Computed values

Task: estimate the MACE-MPA-0 (machine-learned potential) result for Nb6InSn intermetallic [Pm-3].
Answer: lowest ω_opt(Γ) (< 0 if imaginary) 74.41 cm⁻¹

Q: What does PET-OMat-S (machine-learned potential) give for TaGeSi [I4mm]?
A: The E_form is -0.3 eV atom⁻¹.